When a substitutional chlorine impurity at the selenium site (Cl(Se)) (site 2 of 2) in a sheet of Mo₄S₅Se₂Te (1 in 8) is calculated with r²SCAN (remark: doubtful), the electron affinity χ is 4.0 eV.

We ran HSE06 on YAgSe₂(100) surface in P4̄2₁m, #113 (9.9 Å film) and found that its average nearest-neighbor distance is 2.622 Å, its distance between the top and bottom atomic planes of the slab is 9.875 Å and its shortest interatomic distance d_min is 2.513 Å.

We ran PBEsol on body-centered tetragonal In and found that its average DOS within approximately ±0.4 eV of the Fermi level is 0.453 states/eV per atom.

We ran PBEsol on SrZnGe in P6̄m2, #187 and found that its average DOS within approximately ±0.4 eV of the Fermi level is 0.370 states/eV per atom, its Hill shear modulus is 36.26 GPa, its E_Hill is 87.97 GPa, its elastic stiffness coefficient c11 is 123.0 GPa, its elastic stiffness coefficient c12 is 36.56 GPa and its elastic stiffness coefficient c13 is 17.79 GPa.

When a substitutional tungsten impurity at the titanium site (W(Ti)) in TiNbAlC in P3̄m1, #164 (1 in 8) is calculated with PBEsol (remark: doubtful), the ΔE_sub is 0.7 eV.

When In4Ga2As3Sb3 in Pm is calculated with PBEsol, the unit cell dimension a is 7.546 Å, the b is 4.359 Å and the lattice parameter c is 10.71 Å.

We ran PBEsol on Y₂TaNbO₈ in P2, #3 and found that its average bond length from Y to its 6 closest atoms is 2.312 Å.

When Ti5TaIn4 in P4/mmm is calculated with PET-OMat-S (machine-learned potential), the bulk modulus B0 is 97 GPa.

When CdHgSeTe in P3m1 is calculated with r²SCAN, the unit cell dimension a is 4.504 Å and the lattice parameter c is 22.01 Å.

We ran PBEsol on UCaO4 in R-3m and found that its computed largest Eg near the Fermi energy is 2.260 eV and its computed E_LUMO − E_HOMO is 2.260 eV.

We ran PBEsol on Ti₃VO₈ in Immm, #71 and found that its magnetization M is 0.1 μB per atom.

We ran MACE-MPA-0 (machine-learned potential) on CaCu₂O₂ in I4₁/amd, #141 and found that its mean atomic volume is 14 Å^3/atom.

We ran r²SCAN+SOC on Rh2Pd in I4/mmm and found that its E_f is 0.1 eV per atom.

We ran PBEsol+D3 on Cd₂Zn₃Se₂Te₃(010) surface in Cm, #8 (6.4 Å film) and found that its IP is 5.3 eV.

We ran TM on a substitutional beryllium impurity at the nitrogen site (Be(N)) in CN in Pnnm, #58 (12.5% Be) and found that its computed largest Eg near the Fermi energy is 2.444 eV and its computed E_LUMO − E_HOMO is 0.000 eV.

We ran r²SCAN on a substitutional molybdenum impurity at the titanium site (Mo(Ti)) in Ti₃Al in P6₃/mmc, #194 (1 in 18) and found that its ΔE_sub is 0.2 eV.